First-principles data

r2SCAN+rVV10 run on tetragonal CaGeN₂ (I4̄2d), (110) surface finished: surface energy = 1.66 J/m2
r2SCAN run on hexagonal Zr₅Sn₃Si (P6₃/mcm), (101̄0) surface finished: surface energy = 1.48 J/m2
r2SCAN run on Cu3InO6 (Cmmm), (131) surface (remark: may be polar) finished: surface energy = 1.09 J/m2
LDA run on hexagonal ZrTi₂ (P6/mmm), (213̄1) surface finished: surface energy = 2.20 J/m2
r2SCAN+rVV10 run on tetragonal CdIn₂GeN₄ (I4̄2m), (001) surface (remark: may be polar) finished: surface energy = 2.01 J/m2
r2SCAN run on Zr4AlN2 (P63/mmc), (20-21) surface finished: surface energy = 1.72 J/m2
r2SCAN+rVV10 run on cubic ordered Mg₀.₇₅Zn₀.₂₅Se (P4̄3m), (210) surface finished: surface energy = 0.85 J/m2
r2SCAN run on tetragonal ScNb₄C₄ (I4/m), (100) surface finished: surface energy = 2.40 J/m2
r2SCAN run on orthorhombic CuSbS (Pnma), (201) surface finished: surface energy = 0.34 J/m2
r2SCAN run on Co6Al19 (C2/m), (310) surface, no spin finished: surface energy = 1.51 J/m2
r2SCAN+rVV10 run on tetragonal Ti₃Ge (I4̄), (110) surface finished: surface energy = 2.00 J/m2
r2SCAN run on cubic Mo₃PdPtN (P2₁3), (111) surface finished: surface energy = 2.60 J/m2
r2SCAN run on YWN3 (C2/c), (110) surface (remark: perhaps lowered by a distortion) finished: surface energy = 1.36 J/m2
r2SCAN run on monoclinic Pd₈Ge₂As (C2/m), (401) surface finished: surface energy = 1.35 J/m2
r2SCAN run on tetragonal In₂SbSe (P4/mmm), (111) surface finished: surface energy = 0.40 J/m2
r2SCAN run on tetragonal CsYSe₄ (P4/nbm), (001) surface (remark: may be polar) finished: surface energy = 0.75 J/m2
r2SCAN run on cubic LaIrSi (P2₁3), (201) surface finished: surface energy = 1.44 J/m2
r2SCAN run on hexagonal Ho₄Tl₅ (P6₃/mcm), (101̄0) surface finished: surface energy = 0.87 J/m2
r2SCAN run on rhombohedral MgScGaO₄ (R3m), (101̄4) surface finished: surface energy = 1.53 J/m2
r2SCAN+rVV10 run on tetragonal Sc₅CN₄ (I4/m), (001) surface finished: surface energy = 1.64 J/m2
r2SCAN+rVV10 run on monoclinic Sb₃Te₂Se₂ (C2/m), (201̄) surface finished: surface energy = 0.22 J/m2
r2SCAN run on Zr6C2O (Pnnm), (103) surface finished: surface energy = 2.08 J/m2
r2SCAN run on tetragonal Nb₄NiSi (P4/mcc), (221) surface, spin-restricted finished: surface energy = 2.67 J/m2
r2SCAN+rVV10 run on tetragonal BaTl₈ (I4/mmm), (310) surface finished: surface energy = 0.55 J/m2